r²SCAN gives tetragonal BaCo₂Si₂ (I4/mmm) an energy of formation of -0.42 eV/atom.